Simulation summary

When gaseous RhBr2⁺ (triplet, cation of: rhodium dibromide) is calculated with B2GP-PLYP-D3(BJ)//ωB97X-D3(BJ) (remark: a ground state's spin is unsure; spin-contaminated), the E_el(quintet) − E_el(triplet) is 0.07 eV.
We ran r2SCAN-D4//ωB97X-D3(BJ) on gaseous Ru(iPrCp)⁻ (triplet, anion of: (isopropylcyclopentadienyl)ruthenium) (remark: a ground state's spin is unsure) and found that its E_el(quintet) − E_el(triplet) is 0.01 eV.
We ran ωB97M-V//ωB97X-D3(BJ) on gaseous Re(OH)2⁺ (triplet, cation of: dihydroxorhenium) (remark: a ground state's spin is unsure) and found that its E_el(quintet) − E_el(triplet) is 0.14 eV.
When gaseous OsS2 (name: osmium disulfide) is calculated with r2SCAN-D4//ωB97X-D3(BJ), the E_el(quintet) − E_el(triplet) is 0.48 eV.
We ran r2SCAN-D4//ωB97X-D3(BJ) on gaseous Ta(NEtMe) (name: (ethylmethylamido)tantalum) and found that its E_el(quintet) − E_el(triplet) is 0.16 eV.
We ran r2SCAN-D4//ωB97X-D3(BJ) on gaseous ReO(NH2) (name: amidooxorhenium) and found that its E_el(quintet) − E_el(triplet) is 0.37 eV.
When gaseous RuCl(CO)⁺ (triplet, cation of: carbonylchlororuthenium) is calculated with r2SCAN-D4//ωB97X-D3(BJ), the E_el(quintet) − E_el(triplet) is 0.39 eV.
We ran ωB97M-V//ωB97X-D3(BJ) on gaseous WCp(CO)⁺ (triplet, cation of: carbonyl(cyclopentadienyl)tungsten) and found that its E_el(quintet) − E_el(triplet) is 0.26 eV.
When gaseous NbCl2⁻ (triplet, anion of: niobium dichloride) is calculated with PBE0-D3(BJ)//ωB97X-D3(BJ) (remark: a ground state's spin is unsure), the E_el(quintet) − E_el(triplet) is -0.35 eV.
When gaseous WF2Cl⁻ (triplet, anion of: chlorodifluorotungsten) is calculated with r2SCAN-D4//ωB97X-D3(BJ), the E_el(quintet) − E_el(triplet) is 0.07 eV.
We ran PBE0-D3(BJ)//ωB97X-D3(BJ) on gaseous NbS⁻ (triplet, anion of: niobium monosulfide) (remark: a ground state's spin is unsure) and found that its E_el(quintet) − E_el(triplet) is 0.09 eV.
When gaseous Mo(O)Me⁻ (triplet, anion of: methyloxomolybdenum) is calculated with r2SCAN-D4//ωB97X-D3(BJ) (remark: a ground state's spin is unsure), the E_el(quintet) − E_el(triplet) is -0.16 eV.
When gaseous IrF(NH2)⁺ (triplet, cation of: amidofluoroiridium) is calculated with PBE0-D3(BJ)//ωB97X-D3(BJ), the E_el(quintet) − E_el(triplet) is 0.42 eV.
We ran ωB97M-V//ωB97X-D3(BJ) on gaseous TaH (name: tantalum monohydride) (remark: a ground state's spin is unsure) and found that its E_el(quintet) − E_el(triplet) is 0.19 eV.
We ran r2SCAN-D4//ωB97X-D3(BJ) on gaseous WCl2(OH)⁻ (triplet, anion of: dichloro(hydroxo)tungsten) (remark: a ground state's spin is unsure) and found that its E_el(quintet) − E_el(triplet) is -0.03 eV.
When gaseous TiCp⁻ (triplet, anion of: (cyclopentadienyl)titanium) is calculated with B2GP-PLYP-D3(BJ)//ωB97X-D3(BJ) (remark: a ground state's spin is unsure), the E_el(quintet) − E_el(triplet) is 0.31 eV.
When gaseous RuS2 (name: ruthenium disulfide) is calculated with ωB97M-V//ωB97X-D3(BJ) (remark: a ground state's spin is unsure), the E_el(quintet) − E_el(triplet) is 0.10 eV.
We ran r2SCAN-D4//ωB97X-D3(BJ) on gaseous OsOCl⁺ (triplet, cation of: chlorooxoosmium) (remark: a ground state's spin is unsure) and found that its E_el(quintet) − E_el(triplet) is 0.38 eV.
We ran PBE0-D3(BJ)//ωB97X-D3(BJ) on gaseous Ta(SH) (name: (sulfanyl)tantalum) (remark: a ground state's spin is unsure) and found that its E_el(quintet) − E_el(triplet) is -0.05 eV.
When gaseous MoBr(CO)2⁺ (triplet, cation of: bromodicarbonylmolybdenum) is calculated with ωB97M-V//ωB97X-D3(BJ) (remark: a ground state's spin is unsure), the E_el(quintet) − E_el(triplet) is 0.13 eV.
We ran B2GP-PLYP-D3(BJ)//ωB97X-D3(BJ) on gaseous IrI2⁺ (triplet, cation of: iridium diiodide) (remark: a ground state's spin is unsure) and found that its E_el(quintet) − E_el(triplet) is 0.07 eV.
When gaseous PdO(OH)⁺ (triplet, cation of: hydroxooxopalladium) is calculated with B2GP-PLYP-D3(BJ)//ωB97X-D3(BJ), the E_el(quintet) − E_el(triplet) is 0.15 eV.
We ran ωB97M-V//ωB97X-D3(BJ) on gaseous Ru(NH2)2 (name: diamidoruthenium) (remark: a ground state's spin is unsure) and found that its E_el(quintet) − E_el(triplet) is 0.14 eV.
We ran B2GP-PLYP-D3(BJ)//ωB97X-D3(BJ) on gaseous WCp⁻ (triplet, anion of: (cyclopentadienyl)tungsten) (remark: a ground state's spin is unsure; spin-contaminated) and found that its E_el(quintet) − E_el(triplet) is 0.21 eV and its electronic energy of the septet relative to the triplet is 0.23 eV.
When gaseous Mo(OMe)3⁻ (triplet, anion of: trimethoxomolybdenum) is calculated with B2GP-PLYP-D3(BJ)//ωB97X-D3(BJ), the E_el(quintet) − E_el(triplet) is 0.25 eV.
We ran B2GP-PLYP-D3(BJ)//ωB97X-D3(BJ) on gaseous Ru(NMe2)2 (name: bis(dimethylamido)ruthenium) and found that its E_el(quintet) − E_el(triplet) is 0.40 eV.
When gaseous RuF2Cl2 (name: dichlorodifluororuthenium) is calculated with PBE0-D3(BJ)//ωB97X-D3(BJ) (remark: a ground state's spin is unsure), the E_el(quintet) − E_el(triplet) is -0.12 eV and the E_el(S = 0) − E_el(S = 1) is 0.12 eV.
We ran ωB97M-V//ωB97X-D3(BJ) on gaseous MoF2(OH)⁻ (triplet, anion of: difluoro(hydroxo)molybdenum) (remark: a ground state's spin is unsure) and found that its E_el(quintet) − E_el(triplet) is 0.06 eV.